Calculated properties

| formula | system | method | remark | result |
|---|---|---|---|---|
| amorphous HfO2 with a surface OH concentration of 6.7 per nm² | reaction O-Hf(C5H5)(NMe2)2* + H2O → O-Hf(C5H5)(NMe2)(OH)* + HNMe2 (co-reactant's ligand exchange; following O-H* + HfCp(NMe2)3 → O-Hf(C5H5)(NMe2)2* + HNMe2; the grafted Hf is bonded to one O and one OH of the surface), 1.19 nm² surface cell | transition-state theory on r2SCAN+rVV10 | this method missed its lab check on barriers; a higher saddle may lie on the way; one patch of a glass that a learned potential made; the barrier may be largely the molecule's release from another site | log10 of the rate constant of crossing the barrier in s⁻¹ (from the adsorbed state, 400 °C) 7.3 |
| amorphous In-Ga mixed oxide with a molar In-to-Ga ratio of 1:5 | O atom (bonded to 3 Ga; 2.02 Å from the defect) at interstitial H (charge +1; as a hydroxyl; nearest metals Ga at 2.4 Å, Ga at 2.5 Å, Ga at 2.7 Å, Ga at 2.7 Å and In at 3.5 Å) | LAK on r2SCAN geometries | such values missed their lab check; a learned potential made the glass; includes a lasting rearrangement of the glass | quadrupole coupling C_Q of ¹⁷O 4.47 MHz |
| the reaction SiH3CH3* → CH3* + SiH3* on Ni/Si-terminated NiSi(111) precovered with 1.3 iPr-amd per nm² | 1.54 nm² cell, iPr-amd: N,N'-diisopropylacetamidinate | r2SCAN+rVV10//rev-vdW-DF2 | not checked against measurements; an adsorbed state may be short-lived | reaction energy (each species adsorbed separately) -1.12 eV |
| YF3(010) | reaction YBr2* + F* → Y vacancy + YFBr2(g) at a top Y atom (originally bonded to 8 F), 1.66 nm² surface cell | ωB97M-V//r2SCAN+rVV10 | not checked against measurements | desorption energy of the etch product 6.55 eV |